DFT results

Q: What does HSE give for substitutional tin on the gallium site in perovskite YGaO3 (1-in-8 replacement)?
A: The theoretical widest DOS gap near the Fermi level EF is 4.853 eV and the theoretical highest occupied to lowest unoccupied eigenvalue gap is 0.000 eV.

Task: estimate the mBEEF result for a neutral sodium vacancy defect in Na2TlPS4 [I-42m, #121] (32 atoms per supercell, pure elements as reference) (remark: doubtful: it includes the strain energy of another functional's geometry).
Answer: ΔEf 3.4 eV

Q: What does GGA-PBEsol give for a neutral antimony vacancy defect (8-fold site) in LaCoSb2 (lanthanum cobalt antimonide) [P4/nmm, #129] (32 atoms per supercell, pure elements as reference)?
A: The ΔEf is 1.3 eV.

Q: What does OFR2 give for a neutral calcium vacancy defect in CaMo2O4 (calcium molybdenum oxide) [Cmcm, #63] (42 atoms per supercell, pure elements as reference) (remark: doubtful: it includes the strain energy of another functional's geometry)?
A: The ΔEf is 2.7 eV.